Computed values

ωB97X-D3(BJ) run on protolytic elimination of HF from RuO(NH₂)F₃ + NH₃ to form RuO(NH₂)₂F₂ in the gas phase finished: 298 K reaction entropy at 1 bar = -19.3 J/(mol K), ZPE correction to ΔH_rxn = -2.0 kJ mol⁻¹
ωB97X-D3(BJ) run on metathesis reaction HfH₂I₂ + SiH₄ → HfH₃I + SiH₃I in the gas phase finished: 298 K reaction entropy at 1 bar = 13.9 J/(mol K), ZPE correction to ΔH_rxn = -2.7 kJ mol⁻¹